Simulation summary

According to LDA, a neutral Zr vacancy (14-fold site) in Zr3ZnN (Cmcm) (30-atom cell, from the pure elements) (remark: doubtful: it includes the strain energy of another functional's geometry) has an energy of formation of 4.27 eV. At the HSE06 level, the neutral Sn vacancy (V_Sn) (site 3 of 3) in monoclinic Ge1 O5 Sn3 (No. 4) (36 atoms per supercell, pure elements as reference) shows an energy of formation of 1.64 eV.